Computed values

WCoSi (Pnma)
functional: PBE
DOS within ~0.4 eV of EF: 0.688 states/eV per atom

Cu3N (Pm-3m)
functional: PBE
calculated ε(lowest unoccupied) − ε(highest occupied): 0.060 eV

ScTaGaAl, (110)-cut slab, about 7 Å thick, orientation given in the ordered crystal's axes, with germanium in place of the outermost aluminum
functional: PBEsol
nearest-neighbor distance averaged over all atoms: 2.709 Å
thickness between the outermost atoms: 5.152 Å
shortest interatomic distance between a substituted site and the remainder of the film: 2.655 Å

ZrO2 (#29), (100) face, slab thickness = 10.6 Å
functional: PBE
E_vac − E_CBM: 3.3 eV
experiment: ZrO2 (phase not stated): electron affinity = 2.5 eV

ordered Ba0.5Ca0.5F2 (#166), sodium at the barium position (NaBa), substituted fraction x = 1/4
functional: PBEsol+D3(BJ)
total magnetization of the cell: 1 μB
largest local spin magnetic moment μ_spin: 0.191 μB

ordered NaCl0.5Br0.5 (#166), (11-20) face, slab thickness = 15.9 Å
functional: PBE
E_vac − E_CBM: 1.9 eV

ZrCuSiAs (#129), hafnium at the zirconium position (HfZr), doped with 25% hafnium
functional: r2SCAN
DOS within ~0.4 eV of EF: 0.180 states/eV per atom

3R-MoS2 (#160), two-dimensional structure, 2 layers thick
functional: PBE+D3(BJ)
cleaving energy: 0.5 J/m^2

Sn3Ge4Si5 (#156), neutral silicon vacancy (VSi) (site 2 of 5), 36 atoms per supercell
functional: r2SCAN
average outward displacement of the defect's nearest neighbors: -0.480 Å
maximum change in position of a host atom: 2.142 Å

YLuNi2Sb2 (#115)
functional: HSE06
calculated energy band gap: 0.4 eV

ZrNb3C4 (#166), phosphorus at the carbon position (PC) (next to 6 Nb), substituted fraction x = 1/16
functional: PBEsol
substitutional energy: 0.9 eV

ordered In0.75Ga0.25N (#156), neutral indium vacancy (VIn) (site 1 of 3), 32 atoms per supercell
functional: PBE
remark: doubtful: the moment doesn't fit the electron count, so bands are partly filled on this k-mesh
total magnetization of the cell: 1.977 μB
largest local spin magnetic moment μ_spin: 0.533 μB

Sb4As3Br3 (C2/m)
functional: PBE+D3(BJ)
E_form: -0.2 eV atom⁻¹

beta-Ge3N4
functional: LDA
remark: doubtful
E_form: -0.4 eV atom⁻¹
experiment: Ge3N4 (phase not stated): formation enthalpy = -15.1 kcal/mol (298 K)

ordered Sc0.5In0.5N (#12)
functional: PBE
remark: doubtful
me*: 0.45 mₑ

Bi6TeS5Se3, two-dimensional structure
functional: r2SCAN+D3(BJ)
remark: doubtful
VBM depth below vacuum: 6.3 eV

LaScAl2O6 (#44)
functional: LDA
remark: doubtful: it includes the strain energy of another functional's geometry
E_form: -3.7 eV atom⁻¹

ordered ZnSn0.5Ge0.5N2 (#7), neutral zinc vacancy (VZn) (site 2 of 2), 32-atom supercell, elemental reference states
functional: r2SCAN
remark: doubtful: it includes the strain energy of another functional's geometry
E_f: 5.3 eV

TeSe (#5)
functional: PET-MAD-S 1.6+D3(BJ) (machine-learned potential)
E_form: 0.0 eV atom⁻¹

Al4Co3Ru (#229)
functional: RPBE
DOS within ~0.4 eV of EF: 0.401 states/eV per atom
E_mix (ref. AlRu and AlCo, both Pm-3m): -16.08 meV per atom

Si3C2 (Cm)
functional: PET-OMAD-S (machine-learned potential)
E_form: 0.4 eV atom⁻¹

W2MoS5Se (Cm), sheet, 1 layer
functional: LDA
remark: doubtful
E_vac − E_CBM: 4.1 eV

ZrPt2Se3Te3 (#8), two-dimensional structure, layer number N = 1
functional: r2SCAN+D3(BJ)
remark: doubtful
E_vac − E_CBM: 4.5 eV

MgBe3O4 (Cm), (010) surface, 5.7 Å film
functional: PBEsol+D3(BJ)
VBM depth below vacuum: 6.2 eV

beta-Ga2O3 (#12)
functional: PBEsol
a: 12.28 Å
lattice parameter b: 3.050 Å
c: 5.814 Å
experiment: a = 4.982, c = 13.433 Å (298 K, on the paper's own axes)

CoNi4Al3Si2 (#38)
functional: MACE-MPA-0 (machine-learned potential)
isotropic aggregate VS: 2.904 km/s
Debye temperature from elastic constants: 431.8 K

VN (F-43m), (110) surface, 13.8 Å film
functional: r2SCAN+rVV10
work function: 4.5 eV
experiment: VN (Fm-3m): work function = 3.56 eV

AlGaP2 (P-4m2)
functional: r2SCAN
frequency of the highest optical mode at Γ in the computed cell: 438.1 cm-1
E_mix (ref. AlP and GaP, both F-43m): 3.513 meV per atom

LiCo3Fe3Si4 (R3m)
functional: rSCAN
total magnetic moment per atom: 0.6 μB/atom

marcasite-type RuSb2 (#58), (100) face, slab thickness = 9.0 Å
functional: PET-OMAD-S (machine-learned potential)
E_surf: 1.7 J/m^2

ordered Mo0.75W0.25Se0.5Te1.5 (#25)
functional: rev-vdW-DF2
remark: doubtful
directional harmonic mean hole mass ⟨1/mh*⟩⁻¹: 1.501 mₑ

LiCdPtSn (#216), (110) face, slab thickness = 4.6 Å
functional: r2SCAN
E_surf: 0.7 J/m^2